DFT results

## EuGa (C2/m), (001) surface, 15.7 Å film
HSE results
E_vac − EF: 2.73 eV

## La3Pt3P2 (010) surface (Cmcm, No. 63), t_film = 11.0 Å
GGA-PBEsol results
surface energy σ: 1.06 J m⁻²

## HgF2 (110) surface (Fm-3m, No. 225), t_film = 15.7 Å
BEEF-vdW results
electron affinity: 6.42 eV

## IrRh2Pt (11-20) surface (R-3m, No. 166), t_film = 12.2 Å
mBEEF results
average DOS within approximately ±0.2 eV of the Fermi level: 1.394 states/eV per atom

## Ta7W5 (Cmmm, No. 65), neutral V_Ta (next to 7 Ta and 7 W), supercell of 24 atoms
mBEEF results
average DOS within approximately ±0.4 eV of the Fermi level: 0.857 states/eV per atom

## Mg2RhSn (P63/mmc, No. 194), Pd_Rh, 1 out of 8
GGA-PBEsol results
average DOS within approximately ±0.4 eV of the Fermi level: 0.354 states/eV per atom

## A15 Ta3Pt
MACE-MPA-0 (machine-learned potential) results
VRH Poisson's ratio: 0.345
longitudinal sound velocity vl (polycrystalline): 4.982 km s⁻¹
transverse elastic wave velocity in the polycrystal: 2.421 km s⁻¹
elastic Debye temperature θD: 314.5 K

## Y8BTe4S3 (R-3m, No. 166), Se_S, 1 out of 6
r²SCAN results
ΔE_sub: 0.52 eV

## RhAu4, film with its surfaces parallel to the (101) planes, slab thickness ca. 10 Å, Miller indices {531} referred to the underlying cubic lattice
r²SCAN results
remark: doubtful
average DOS within approximately ±0.2 eV of the Fermi level: 0.734 states/eV per atom

## CoRhNi4Si6 (I4/mmm)
RPA@r2SCAN results
remark: doubtful: the cell and its end members may not have kept one structure
mixing energy relative to CoNi2Si3 and RhNi2Si3 in the P4/mmm structure: 6.946 meV per atom

## CaScCuS3 (Cmcm, No. 63), P_S (5-fold site), 1 out of 18
r²SCAN results
cell parameter a: 3.732 Å
b-axis length: 12.57 Å
unit-cell edge length c: 9.781 Å
mean dopant–nearest-neighbour distance: 2.263 Å
volume change per atom: 0.760 %

## Y2Sc4Ge3O2 (I4/mmm, No. 139), neutral V_Ge (8-fold site), supercell of 33 atoms
HISS results
average DOS within approximately ±0.4 eV of the Fermi level: 0.490 states/eV per atom

## Cs3KLi2Sb2 (Pm)
GGA-PBEsol results
mixing energy relative to K2LiSb and Cs2LiSb in the Cmcm structure: 8.190 meV per atom

## InB4N4P (R3m, No. 160), As_P, 25% As-doped
AM05 results
average DOS within approximately ±0.4 eV of the Fermi level: 0.145 states/eV per atom

## Ti4O5 (I4/m)
AM05 results
average DOS within approximately ±0.4 eV of the Fermi level: 0.478 states/eV per atom

## Nb2V3Mo2 (10-11) surface (R-3m, No. 166), t_film = 7.5 Å
r²SCAN results
E_vac − EF: 3.74 eV

## SnPtS3Te (Cm, No. 8), neutral Te_Sn (site 2 of 2), supercell of 24 atoms
optB88-vdW results
average DOS within approximately ±0.4 eV of the Fermi level: 0.157 states/eV per atom

## gamma-Nb4N3 (I4/mmm), Cd substituting for Nb (5-fold site), 1 in 20
r²SCAN results
average DOS within approximately ±0.4 eV of the Fermi level: 0.380 states/eV per atom

## SrMgAlSn2 (I-4m2, No. 119)
GGA-PBEsol results
average DOS within approximately ±0.4 eV of the Fermi level: 0.382 states/eV per atom

## Cr5MnRh6 (Cmmm, No. 65)
GGA-PBEsol results
remark: not the ground state; doubtful
magnetic moment: 0.10 μB per atom

## La5Co2Ge (Fmmm, No. 69)
GGA-PBEsol results
average DOS within approximately ±0.4 eV of the Fermi level: 0.937 states/eV per atom

## SnTiNb2S8 (C2, No. 5)
r2SCAN+D3(BJ) results
remark: doubtful: the cells may differ in a second way, such as a distortion that only some of them made, so their differences needn't come from the stated change
average nearest-neighbor distance: 2.448 Å

## Ti4Cu3Ag3 (Amm2, No. 38)
GGA-PBEsol results
remark: not the ground state
ΔEf: 0.03 eV atom⁻¹

## Sc3AgIn2 (P4/mmm), (110) surface, 7.1 Å film
rMS-RPBEl results
remark: doubtful
average DOS within approximately ±0.2 eV of the Fermi level: 0.852 states/eV per atom